- Ti6PdSn (Pm-3), W_Ti, 1-in-24 replacement: r²SCAN near-Fermi-level density of states (DOS, window half-width ≈ 0.4 eV) 1.043 states/eV per atom
- BaSc2Pt2 (I4/mmm), neutral Sc_Pt, periodic cell with 25 atoms: SG4 near-Fermi-level density of states (DOS, window half-width ≈ 0.4 eV) 0.949 states/eV per atom